HSE06 run on missing N atom near the interface of amorphous Al2O3 with amorphous Si3N4, within a-Si3N4, 5.2 Å beyond interface 2, first shell of 3 Si (remark: one site in one model; a metastable level; this method missed its lab check; includes rebonding) finished: energy of the vertical 0 → -1 charge transition level measured from the valence band edge of amorphous Si3N4 = 3.26 eV, lattice relaxation energy following the vertical 0 → -1 transition = 1.11 eV, energy of the vertical -1 → 0 charge transition level measured from the valence band edge of amorphous Si3N4 = 0.80 eV, lattice relaxation energy following the vertical -1 → 0 transition = 1.35 eV, ΔQ between the relaxed geometries of charge states 0 and -1 = 9.4 amu^½ Å